DFT results

HfCoGe in P4/nmm / AM05 / DOS within ~0.2 eV of E<sub>F</sub> 0.827 states/eV per atom
Ta<sub>3</sub>NbCr<sub>8</sub> in P-4m2 / r²SCAN+rVV10 (remark: doubtful: it includes the strain energy of another functional's geometry) / mixing energy relative to TaCr<sub>2</sub> and NbCr<sub>2</sub> in the Fd-3m structure 0.075 meV/atom